gas-phase reaction Si(NEtMe)(OMe)3 → SiH(OMe)3 + MeN=CHMe by transition-state theory on ωB97M-V//PBE0-D3(BJ) (remark: not checked against measurements) -> log10 of the high-pressure rate constant in s⁻¹ (200 °C) -21.1, log10 of the high-pressure rate constant in s⁻¹ (300 °C) -15.1, log10 of the high-pressure rate constant in s⁻¹ (400 °C) -10.9
gas-phase reaction Ti(iPr)(NMe2)3 → TiH(NMe2)3 + propene by transition-state theory on ωB97M(2)//PBE0-D3(BJ) (remark: not checked against measurements) -> log10 of the high-pressure rate constant in s⁻¹ (200 °C) -3.8, log10 of the high-pressure rate constant in s⁻¹ (300 °C) -0.9, log10 of the high-pressure rate constant in s⁻¹ (400 °C) 1.1